Calculated properties

DFT (LDA) gives Zr8CuNiGa2 [P422, #89] (remark: doubtful: it includes the strain energy of another functional's geometry) an alloy formation enthalpy from the P4/mcc parent compounds Zr4NiGa and Zr4CuGa of 6.476 meV/atom.